DFT (PBEsol) run on trigonal ScInGaN₃ [P3m1, trigonal], (0001) biaxial strain, ε = +1.5% finished: c33 = 366.8 GPa, c44 = 90.40 GPa, E_strain = 6.567 meV/atom, Poisson's ratio (Hill) = 0.285, polycrystalline longitudinal sound velocity = 6.778 km/s, aggregate shear-wave velocity VS = 3.714 km/s
DFT (PBEsol) run on tetragonal ordered Mg₀.₅Zn₀.₅Te [P4̄m2, tetragonal] finished: c33 = 59.97 GPa, c44 = 20.27 GPa, Poisson's ratio (Hill) = 0.335, polycrystalline longitudinal sound velocity = 3.718 km/s, aggregate shear-wave velocity VS = 1.852 km/s, Debye characteristic temperature from elastic data = 197.9 K